DFT results

zirconium trialuminide (I4/mmm), Zr randomly substituted for Al, D023 structure, 5.8 per 100 lattice sites, or 8% of the Al sites / GGA-PBEsol / shortest Zr–Zr distance 2.77 Å / shortest Zr–Al distance 2.76 Å / shortest Al–Al distance 2.67 Å